When the gas-phase electron-impact dissociative ionization MnH(CO)4 + e⁻ → CO⁺ + MnH(CO)3 + 2e⁻ is calculated with ωB97M-V//ωB97X-D3(BJ) (remark: not checked against measurements; the double hybrid and the other functionals disagree; a ground state's spin is unsure), the reaction threshold energy from thermochemistry at 0 K is 15.55 eV. When a defect pair of an As vacancy defect and an In vacancy defect in CuAu-I ordered InGaAs2 (an ordered alloy, in its lowest form at each charge) is calculated with HSE06 (remark: not checked against measurements), the lowest principal value of the force dipole tensor at defect charge q = 0 (positive when it dilates the crystal) is -6.6 eV, the intermediate principal elastic dipole component, charge 0 (sign convention: positive = expansive) is -1.5 eV and the elastic dipole tensor, max. principal value (q = 0, > 0 for expansion) is 1.1 eV. We ran r²SCAN on an O atom (bonded to 2 Ga and 1 Zn; 3.63 Å from the defect) at interstitial H (charge -1; as a hydroxyl; nearest metals Ga at 2.5 Å, Ga at 2.7 Å, In at 2.8 Å, Ga at 3.2 Å and Zn at 3.2 Å) in amorphous InGaZnO4 (remark: such values missed their lab check; a learned potential made the glass; it may ionize in a larger cell; metals trap two of the electrons, and in HSE06 such forms are almost never as stable as charge +1; includes a lasting rearrangement of the glass) and found that its ¹⁷O C_Q is 3.76 MHz and its quadrupole asymmetry parameter η is 0.86. When the reaction Si2H6(g) → SiH3* + SiH3* (dissociative adsorption) at the two atoms of the upper terrace's last dimer (bare Si and bare Si) on otherwise H-covered Si(001)-2×1 with rebonded SB steps (4.73 nm² cell) is calculated with transition-state theory on HSE06-D3(BJ)//r2SCAN+rVV10 with a ωB97M-V cluster correction (remark: r2SCAN+rVV10 missed its lab check on barriers), the log10(k/s⁻¹) from the adsorbed state at 800 °C is 9.4 and the log10(k/s⁻¹) from the adsorbed state at 1000 °C is 9.8. When Rb2Hg7 in P-3m1 (r2SCAN structure) is calculated with PBEsol + Boltzmann transport with a constant mean free path (remark: not checked against measurements), the transverse orbital magnetoresistance ratio averaged over three axes for field times mean free path of 100 T nm is 3.1 %, the transverse orbital magnetoresistance ratio averaged over three axes for field times mean free path of 1000 T nm is 71 %, the longitudinal Lorentz-force magnetoresistance Δρ/ρ0 (three-axis mean, B × mean free path = 100 T nm) is 1.3 % and the longitudinal Lorentz-force magnetoresistance Δρ/ρ0 (three-axis mean, B × mean free path = 1000 T nm) is 22 %. When B on Al's site in wurtzite AlN in P63mc (neutral) is calculated with GGA-PBEsol, the on-site force constant of B along the softest direction is 15.9 eV/Å², the intermediate principal value of the onsite force-constant tensor Φii of the boron atom is 15.9 eV/Å² and the on-site spring constant k_max of boron in the direction of greatest stiffness is 17.4 eV/Å². We ran r2SCAN+rVV10 on rev-vdW-DF2 geometries on an ordered monolayer of the alcohol C12H26O (R-OH → RO* + ½ H2, R = dodecyl) on bare W(110) (3.54 molecules per nm², 1 per cell) (remark: not checked against measurements) and found that its monolayer formation energy per molecule from the uncoated substrate and the vapor (negative values favorable) is -2.64 eV and its Φ_bare is 5.02 eV. We ran PBE0-D3(BJ)/SMD//B3LYP-D4 on the oxidation of the Ge–Si bond in the SiGe cluster model Ge(SiH3)(OH)2-SiH3 by HO2⁻ in water (3 further explicit waters, etchant at 1 mol/L, an alternative to the lowest path found, multistep oxidation) (remark: this method missed its lab check; ωB97M-V's barriers for Ge and SiGe are far above those from measured etch rates) and found that its Gibbs free energy barrier at 25 °C (largest rise from the reactants or any preceding minimum) is 22.7 kJ/mol. We ran r2SCAN+rVV10 on a W substitutional on Sb in rhombohedral diantimony tritelluride in R-3m and found that its W–Te nearest-neighbour bond length for charge 0 is 2.78 Å and its W displacement from the ideal lattice site, charge state 0 is 0.21 Å. We ran HSE06 ΔSCF on r2SCAN+rVV10 geometries on an O atom (in C2H7NOZr; bonded to H and Zr) of the adsorbed product of the step (O)2Zr(NMe2)2* + H2O → (O)2Zr(NMe2)(OH)* + HNMe2 (earlier: Zr(NMe2)4 binds at O-H and loses NMe2 as HNMe2, then the grafted group loses NMe2 as HNMe2 to another O-H) on (-111)-oriented monoclinic ZrO2 after surface hydroxylation (4.5 × 10¹⁴ OH/cm² in bridging sites) (coverage 0.75 per nm²) (remark: its lab check passed, but had no case like this; the product may have lower forms) and found that its O 1s core-electron binding energy (CEBE) from the adsorbate-free substrate's vacuum level on a scale anchored to one measured line is 536.05 eV and its XPS chemical shift of O 1s from the substrate component is 1.42 eV. We ran rev-vdW-DF2 on surface decomposition of Al(C2H5)2Br* to Al(C2H5)2* + Br* on the Al termination of Al3Ta(110) (remark: this method missed its lab check) and found that its energy barrier for the surface reaction from the adsorbed initial state is 0.40 eV and its transition-state level on the energy profile, with the gas-phase reactant as zero is -1.35 eV. We ran a collision-limit estimate on ωB97M-V//PBE0-D3(BJ) on the gas-phase reaction ZrCl(NMe2)3 → ZrCl(NMe2)2 + NMe2 (remark: not checked against measurements) and found that its upper bound on log10(k∞/s⁻¹) at 200 °C is -21.4, its upper bound on log10(k∞/s⁻¹) at 300 °C is -14.1 and its upper bound on log10(k∞/s⁻¹) at 400 °C is -9.1. We ran r²SCAN on interstitial molecular O2 in amorphous gallium zinc oxide (Ga:Zn = 1:2) (charge -1, as a superoxide ion, with O bonded to Zn at 2.28 Å, and O bonded to Zn at 2.01 Å, Ga at 2.29 Å) (remark: a learned potential made the glass) and found that its O–O bond length is 1.332 Å, its highest defect-mode frequency in the harmonic, fixed-host approximation is 1141 1/cm and its average Bader effective charge of the O in question is -0.40 e. We ran GGA-PBEsol on Pd_Cu at the 1/2⟨110⟩ edge dislocation in copper (Cu) in Fm-3m (Burgers vector 1/2⟨110⟩, line along ⟨112⟩, glide plane (111), one defect per 8.7 Å of line) (remark: the same calculation in r2SCAN missed its lab check) and found that its binding energy to the dislocation (positive = attractive) is 0.16 eV. When TiCpCl2 adsorbed on N/Ti-terminated TiN(100) is calculated with rev-vdW-DF2, the total net Bader charge summed over the adsorbate atoms is -0.31 e, the adsorption-induced work function change at a coverage of one adsorbate per 1.07 nm² is 0.25 eV and the harmonic ν_max of the adsorbate is 3154 1/cm. When atomic I adsorbate/Co(0001) system is calculated with RPBE//rev-vdW-DF2 (remark: the same calculation in rev-vdW-DF2 missed its lab check), the chemisorption or physisorption energy (negative if bound) is -2.57 eV and the formation energy (reference species: HI(g), H2(g)) is -1.54 eV. When halite-type Al0.83Sc0.17N with lanthanum replacing 2.08% of the host cations (stress-free, one quasi-random Al39Sc8LaN48 cell) is calculated with r2SCAN+rVV10, the CN_eff(N) is 5.7 and the mean bond length at N sites is 2.064 Å. We ran PBE0-D3(BJ)//ωB97X-D3(BJ) on gaseous NbO(OMe)⁻ (quartet, anion of: methoxooxoniobium) (remark: the doublet is spin-contaminated, so the true gap may differ much; a ground state's spin is unsure) and found that its E_elec(S = 1/2) − E_elec(S = 3/2) is 0.21 eV. When V2GeC MAX phase (r2SCAN structure) is calculated with LAK, the ρλ along the a axis at constant λ is 12.6 ×10⁻¹⁶ Ω m², the ρ₀λ product along c (constant mean free path approximation) is 11.2 ×10⁻¹⁶ Ω m² and the ρλ product (constant mean free path, from the direction-averaged conductivity) is 12.1 ×10⁻¹⁶ Ω m². We ran binary-encounter-Bethe (BEB) theory on Hartree-Fock orbitals with an ωB97M-V threshold on gaseous BCl(OiPr) (name: chloro(isopropoxo)boron) (remark: not checked against measurements) and found that its Maxwellian-averaged ionization rate coefficient at an electron temperature of 2 eV is 3.3e-16 m³/s, its Maxwellian-averaged ionization rate coefficient at an electron temperature of 3 eV is 2.4e-15 m³/s, its Maxwellian-averaged ionization rate coefficient at an electron temperature of 5 eV is 1.6e-14 m³/s and its Maxwellian-averaged ionization rate coefficient at an electron temperature of 10 eV is 8.6e-14 m³/s. When the etch step CCl4(g) → CCl (on 2 Si and 1 Ti) + Cl (on 1 Si and 1 Ti) + 2 Cl (each on 1 Ti) (CCl4 breaking its C-Cl bond) on bare C54-TiSi2(001) (1.57 nm² cell) is calculated with RPBE//r2SCAN+rVV10 (remark: not checked against measurements; the surface is metastable, as it has a lower form), the energy change from the separated reactants to the product is -6.44 eV. When gaseous Zn(iBu)⁻ (singlet, anion of: isobutylzinc) is calculated with ωB97X-D3(BJ), the centre-to-ligand Zn–C distance is 2.187 Å. We ran PBEsol + Boltzmann transport on I4/mmm Pt2Si(112) under a thin melt-quenched Al2O3 layer (layer of 51 atoms per nm², mean of 2 samples, 137 Å² surface cell) (remark: the same calculation in r2SCAN missed its lab check on pure metals; a learned potential made the layer) and found that its surface diffuseness 1 − p (0 = fully specular) is 0.850, its ⟨Δρ·d⟩ per surface, average over current directions, thick film is 25.65 μΩ cm nm, its Δρ·d per surface, thick-film limit, I ∥ [11-1] is 24.03 μΩ cm nm and its Δρ·d per surface, thick-film limit, I ∥ [1-10] is 27.19 μΩ cm nm. When an O atom (neighbours Ga at 1.87 Å (which has 5 O), Zn at 1.92 Å (4 O), In at 2.04 Å (5 O); 2.71 Å from the defect) at an O vacancy (charge 0; the missing O was bonded to 1 In and 2 Ga; nearest metals In at 1.6 Å, Ga at 1.7 Å, Ga at 2.1 Å, Ga at 3.5 Å and Ga at 3.7 Å) in amorphous multicomponent oxide with In, Ga and Zn cations in a mole ratio of 1:2:1 is calculated with LAK ΔSCF on r2SCAN geometries (remark: not checked against measurements; a learned potential made the glass), the O 1s XPS binding energy shift vs. the mean over O atoms in the defect-free film is -0.66 eV.